First-principles data

Crystal & Space group & System & Method & Remark & Result \\
\hline
LaPdGaAl₂ & - & slab cut parallel to the (100) plane, approximately 9 Å in thickness, {100}-oriented with respect to the parent tetragonal axes & BEEF-vdW & - & DOS within ~0.2 eV of EF 0.670 states/eV per atom \\
HfZrN & P3m1 & (11-20) surface, 4.8 Å film & GGA-PBEsol & - & DOS within ~0.2 eV of EF 0.764 states/eV per atom \\
Sc₃Pd₂Al₃Si (101̄0) & P6̄2m, hexagonal & film 6.1 angstroms in thickness & r²SCAN & doubtful & DOS within ~0.2 eV of EF 0.740 states/eV per atom \\
MoRuGe & - & slab cut parallel to the (112̄0) plane, around 8 Å in thickness, indices relative to the ordered structure's axes, outermost Ru exchanged for W & HSEsol & - & DOS within ~0.2 eV of EF 0.445 states/eV per atom \\
CaLaIrCu & Amm2, orthorhombic & - & HSE06 & - & DOS within ~0.2 eV of EF 0.465 states/eV per atom; mean carrier speed at the Fermi energy 4.935 10⁵ m/s \\
PtSbTe (001) & P2₁3, cubic & film 9.8 angstroms in thickness & GGA-PBEsol & - & DOS within ~0.2 eV of EF 0.380 states/eV per atom \\
K2RuCl4Br2 & I4/mmm & (100) surface, 10.4 Å film & GGA-PBEsol & - & DOS within ~0.2 eV of EF 0.644 states/eV per atom; spin polarization around the Fermi energy -99.88 %; largest local spin magnetic moment μ_spin 1.324 μ_B \\
ZrTaCSn (112̄0) & P3̄m1, trigonal & film 8.2 angstroms in thickness & HSE12s & - & DOS within ~0.2 eV of EF 0.383 states/eV per atom \\
WCo2Pt & I-4m2 & - & GGA-PBEsol & - & DOS within ~0.2 eV of EF 0.998 states/eV per atom; mean carrier speed at the Fermi energy 2.442 10⁵ m/s; spin polarization around the Fermi energy -42.30 %; modulus of rigidity (Hill average) 135.4 GPa; E_VRH 352.7 GPa; elastic stiffness coefficient c11 397.8 GPa \\
Pt₃GeBi₅ & - & slab cut parallel to the (101̄0) plane, around 11 Å in thickness, indices relative to the ordered structure's axes, outermost Bi exchanged for Sb & GGA-PBEsol & doubtful & DOS within ~0.2 eV of EF 0.613 states/eV per atom \\
Ca₂Pd₃Sb (101̄0) & P6₃/mmc, hexagonal & film 14.5 angstroms in thickness & TASK & - & DOS within ~0.2 eV of EF 0.445 states/eV per atom \\
SrScAs & P4/nmm & (100) surface, 10.6 Å film & GGA-PBEsol & - & DOS within ~0.2 eV of EF 0.848 states/eV per atom \\
TaNbSn (110) & I4mm, tetragonal & film 12.4 angstroms in thickness & LDA & - & DOS within ~0.2 eV of EF 1.116 states/eV per atom \\
MgLaCu₂Al (100) & I4̄m2, tetragonal & film 6.2 angstroms in thickness & HSE06 & doubtful & DOS within ~0.2 eV of EF 0.736 states/eV per atom \\
LaIrSn₃ & - & slab cut parallel to the (100) plane, around 10 Å in thickness, indices relative to the ordered structure's axes, outermost Sn exchanged for Ge & HSE12 & - & DOS within ~0.2 eV of EF 0.411 states/eV per atom \\
Mo₆Ag (001) & Fmmm, orthorhombic & film 15.8 angstroms in thickness & r2SCAN+SOC & - & DOS within ~0.2 eV of EF 0.690 states/eV per atom \\
Nb4InC2Se & P-6m2 & (11-20) surface, 6.5 Å film & GGA-PBEsol & - & DOS within ~0.2 eV of EF 0.679 states/eV per atom \\
YSc4Hf & Amm2 & (110) surface, 8.3 Å film & SCAN+rVV10 & - & DOS within ~0.2 eV of EF 1.724 states/eV per atom \\
Ti₃GaC (101) & P4/mbm, tetragonal & film 11.8 angstroms in thickness & GGA-PBEsol & - & DOS within ~0.2 eV of EF 0.866 states/eV per atom \\
Mg₄Pt₂GaGe & P6̄m2, hexagonal & - & rMS-RPBEl & - & DOS within ~0.2 eV of EF 0.163 states/eV per atom \\
SrMg₂Rh₂ (100) & P4/mbm, tetragonal & film 7.8 angstroms in thickness & optB88-vdW & - & DOS within ~0.2 eV of EF 0.669 states/eV per atom \\
Ag9Cu & P4/m & (101) surface, 10.1 Å film & HSE06 & - & DOS within ~0.2 eV of EF 0.229 states/eV per atom \\
SrMgAu₅ (100) & I4̄m2, tetragonal & film 14.3 angstroms in thickness & mBEEF & - & DOS within ~0.2 eV of EF 0.277 states/eV per atom \\
W₂MoN₃ (112̄0) & P6̄m2, hexagonal & film 7.1 angstroms in thickness & r2SCAN+rVV10 & - & DOS within ~0.2 eV of EF 0.496 states/eV per atom \\
AuAl (0001) & P6₃/mcm, hexagonal & film 4.8 angstroms in thickness & GGA-PBEsol & doubtful & DOS within ~0.2 eV of EF 0.388 states/eV per atom \\
BaSrPtZn & R3m, rhombohedral & - & rMS-RPBEl & - & DOS within ~0.2 eV of EF 0.636 states/eV per atom \\
PdAuAl4 & P4/mmm & (101) surface, 3.4 Å film & TM & doubtful & DOS within ~0.2 eV of EF 0.401 states/eV per atom \\
Sm-type lithium & - & - & r²SCAN & - & DOS within ~0.2 eV of EF 0.455 states/eV per atom; mean carrier speed at the Fermi energy 8.376 10⁵ m/s \\
La₂ScGe₂ (100) & P4/mbm, tetragonal & film 7.5 angstroms in thickness & HSE06 & - & DOS within ~0.2 eV of EF 0.901 states/eV per atom \\
MgTiAu₄ & - & slab cut parallel to the (010) plane, ~9 Å thick ({001} of the parent tetragonal lattice), outermost Au replaced by Ag & WC & - & DOS within ~0.2 eV of EF 0.819 states/eV per atom \\
Ta₄Mo & R3̄m, rhombohedral & - & HSE06 & - & DOS within ~0.2 eV of EF 0.836 states/eV per atom \\
AgInSn & F-43m & (110) surface, 7.0 Å film & HSE06 & - & DOS within ~0.2 eV of EF 0.486 states/eV per atom \\